rev-vdW-DF2 run on 1T'-tantalum ditelluride, lanthanum incorporated on the tantalum sublattice (La_Ta) (site 1 of 2), 1 of 9 replaced finished: DOS within ~0.4 eV of E_F = 0.523 states/eV per atom